Computed values

## Rb2SBr4I2 in #12
DD-r2SCANH results
calculated E_gap: 2.1 eV